{"formula": "Cu(NH₃)₂CO₃", "sg": "P2₁/c, #14", "xc": "r2SCAN+rVV10 shifted to the HSE06 gap", "refractive index at 589 nm (at 40° from c)": 1.56, "refractive index at 589 nm (at 33° from a)": 1.72, "refractive index at 589 nm (along b)": 1.74}
{"formula": "RaBeH₄", "sg": "Ama2, #40", "xc": "r2SCAN shifted to the HSE06 gap", "refractive index at 589 nm (along a)": 1.87, "refractive index at 589 nm (along b)": 1.84, "refractive index at 589 nm (along c)": 1.85}
{"formula": "orthorhombic Li₄SnS₄", "xc": "r2SCAN shifted to the HSE06 gap", "refractive index at 589 nm (along a)": 2.13, "refractive index at 589 nm (along b)": 2.17, "refractive index at 589 nm (along c)": 2.23}
{"formula": "CuSe3O9", "sg": "Cc", "xc": "r2SCAN shifted to the HSE06 gap", "refractive index at 589 nm (at 48° from a)": 1.76, "refractive index at 589 nm (along b)": 1.80, "refractive index at 589 nm (at 13° from c)": 1.88}
{"formula": "Ac₂MnO₂Se₂", "sg": "P4̄m2, #115", "xc": "r2SCAN shifted to the HSE06 gap", "refractive index at 589 nm (across c)": 2.44, "refractive index at 589 nm (along c)": 2.33}
{"formula": "C₄H₉NOS₂", "sg": "P1̄, #2", "xc": "r2SCAN+rVV10 shifted to the HSE06 gap", "refractive index at 589 nm (at 41° from c)": 1.67, "refractive index at 589 nm (at 38° from a)": 1.76, "refractive index at 589 nm (at 41° from b)": 1.84}
{"formula": "Cs₂PbGeO₄", "sg": "Pmmn, #59", "xc": "r2SCAN shifted to the HSE06 gap", "refractive index at 589 nm (along a)": 1.94, "refractive index at 589 nm (along b)": 1.95, "refractive index at 589 nm (along c)": 1.90}
{"formula": "Rb₂BaNpS₄", "sg": "P2/m, #10", "xc": "r2SCAN+rVV10 shifted to the HSE06 gap", "refractive index at 589 nm (at 35° from c)": 2.06, "refractive index at 589 nm (along b)": 2.27, "refractive index at 589 nm (at 17° from a)": 2.29}
{"formula": "Ac₂Hg₃O₆", "sg": "C2/m, #12", "xc": "r2SCAN shifted to the HSE06 gap", "refractive index at 589 nm (along b)": 1.98, "refractive index at 589 nm (at 5° from a)": 2.00, "refractive index at 589 nm (nearly perpendicular to the ab plane)": 2.33}
{"formula": "MgCr2Sb2(PO4)4", "sg": "P-1", "xc": "r2SCAN+U shifted to the HSE06 gap", "refractive index at 589 nm (at 39° from c)": 1.73, "refractive index at 589 nm (at 44° from a)": 1.79, "refractive index at 589 nm (at 20° from b)": 1.81}
{"formula": "Cs₂Cu₂GeBr₆", "sg": "C2/m, #12", "xc": "r2SCAN+rVV10 shifted to the HSE06 gap", "refractive index at 589 nm (along c)": 2.36, "refractive index at 589 nm (along b)": 2.37, "refractive index at 589 nm (perpendicular to the bc plane)": 2.42}
{"formula": "Ag₃VTe₄", "sg": "Pmn2₁, #31", "xc": "r2SCAN+rVV10 shifted to the HSE06 gap", "refractive index at 589 nm (along a)": 3.59, "refractive index at 589 nm (along b)": 4.03, "refractive index at 589 nm (along c)": 3.32}
{"formula": "Cu₃Mn(SeO₃)₄", "sg": "P1̄, #2", "xc": "r2SCAN+U shifted to the HSE06 gap", "refractive index at 589 nm (at 15° from a)": 2.33, "refractive index at 589 nm (at 16° from b)": 2.38, "refractive index at 589 nm (at 9° from c)": 2.54}
{"formula": "CuScSnS₃", "sg": "Cmcm, #63", "xc": "r2SCAN shifted to the HSE06 gap", "refractive index at 589 nm (along a)": 3.72, "refractive index at 589 nm (along b)": 3.61, "refractive index at 589 nm (along c)": 3.64}
{"formula": "RbMg₄BiSb₂", "sg": "P4/mmm, #123", "xc": "r2SCAN+rVV10 shifted to the HSE06 gap", "refractive index at 589 nm (across c)": 3.62, "refractive index at 589 nm (along c)": 3.69}
{"formula": "Li₂NdDyO₂Se₂", "sg": "P4mm, #99", "xc": "r2SCAN shifted to the HSE06 gap", "refractive index at 589 nm (across c)": 2.37, "refractive index at 589 nm (along c)": 2.27}
{"formula": "La2AuGaSe5", "sg": "Cmc21", "xc": "r2SCAN+rVV10 shifted to the HSE06 gap", "refractive index at 589 nm (along a)": 3.67, "refractive index at 589 nm (along b)": 3.39, "refractive index at 589 nm (along c)": 3.49}
{"formula": "Li₂ZnSiTe₄", "sg": "I4̄, #82", "xc": "r2SCAN+rVV10 shifted to the HSE06 gap", "refractive index at 589 nm (across c)": 2.75, "refractive index at 589 nm (along c)": 2.81}
{"formula": "Na2Ca3B5O8(SO4)2(OH)2Cl", "sg": "C2/c", "xc": "r2SCAN shifted to the HSE06 gap", "refractive index at 589 nm (at 30° from c)": 1.61, "refractive index at 589 nm (along b)": 1.61, "refractive index at 589 nm (at 27° from a)": 1.63}
{"formula": "C₈H₁₅Cl₃HgN₂", "sg": "Cc, #9", "xc": "r2SCAN+rVV10 shifted to the HSE06 gap", "refractive index at 589 nm (at 26° from c)": 1.68, "refractive index at 589 nm (at 11° from a)": 1.76, "refractive index at 589 nm (along b)": 1.78}
{"formula": "UAmO₄", "sg": "R3̄m, #166", "xc": "r2SCAN+U shifted to the HSE06 gap", "refractive index at 589 nm (across c)": 2.48, "refractive index at 589 nm (along c)": 2.81}
{"formula": "Zn₃Mn₂Ta₄O₁₆", "sg": "P1, #1", "xc": "r2SCAN+U shifted to the HSE06 gap", "refractive index at 589 nm (at 34° from b)": 2.08, "refractive index at 589 nm (at 17° from c)": 2.20, "refractive index at 589 nm (at 26° from a)": 2.24}
{"formula": "Na₄PbGe₂Te₆", "sg": "C2, #5", "xc": "r2SCAN+rVV10 shifted to the HSE06 gap", "refractive index at 589 nm (at 29° from c)": 3.22, "refractive index at 589 nm (along b)": 3.55, "refractive index at 589 nm (at 12° from a)": 3.58}
{"formula": "FrAg₂AuS₂", "sg": "C2/m, #12", "xc": "r2SCAN+rVV10 shifted to the HSE06 gap", "refractive index at 589 nm (at 10° from c)": 2.30, "refractive index at 589 nm (along b)": 2.45, "refractive index at 589 nm (at 13° from a)": 2.62}
{"formula": "C₂₂H₁₆N₆O₁₀Zn", "sg": "P1̄, #2", "xc": "r2SCAN+rVV10 shifted to the HSE06 gap", "refractive index at 589 nm (at 28° from a)": 1.50, "refractive index at 589 nm (at 19° from c)": 2.01, "refractive index at 589 nm (at 33° from b)": 2.11}
{"formula": "CsInVBr₆", "sg": "P312, #149", "xc": "r2SCAN+U+rVV10 shifted to the HSE06 gap", "refractive index at 589 nm (across c)": 1.91, "refractive index at 589 nm (along c)": 1.82}
{"formula": "C₉H₁₀ClNO₅S", "sg": "P1̄, #2", "xc": "r2SCAN+rVV10 shifted to the HSE06 gap", "refractive index at 589 nm (at 49° from b)": 1.55, "refractive index at 589 nm (at 37° from a)": 1.89, "refractive index at 589 nm (at 36° from c)": 1.98}
{"formula": "Li₂MgNpSe₄", "sg": "P2/m, #10", "xc": "r2SCAN shifted to the HSE06 gap", "refractive index at 589 nm (at 39° from c)": 2.71, "refractive index at 589 nm (along b)": 2.92, "refractive index at 589 nm (at 20° from a)": 2.96}
{"formula": "C10H12O4", "sg": "P-1", "xc": "r2SCAN+rVV10 shifted to the HSE06 gap", "refractive index at 589 nm (at 29° from b)": 1.52, "refractive index at 589 nm (at 50° from c)": 1.71, "refractive index at 589 nm (at 37° from a)": 3.28}
{"formula": "CuInZrSe3", "sg": "P21/m", "xc": "r2SCAN shifted to the HSE06 gap", "refractive index at 589 nm (at 6° from a)": 3.85, "refractive index at 589 nm (along b)": 4.15, "refractive index at 589 nm (nearly perpendicular to the ab plane)": 5.35}
{"formula": "C₉H₁₃NO₅", "sg": "P1̄, #2", "xc": "r2SCAN+rVV10 shifted to the HSE06 gap", "refractive index at 589 nm (at 55° from a)": 1.51, "refractive index at 589 nm (at 33° from c)": 1.71, "refractive index at 589 nm (at 37° from b)": 1.83}
{"formula": "La2CoPdO6", "sg": "P21/c", "xc": "r2SCAN+U shifted to the HSE06 gap", "refractive index at 589 nm (at 8° from a)": 2.98, "refractive index at 589 nm (along b)": 3.04, "refractive index at 589 nm (nearly perpendicular to the ab plane)": 3.04}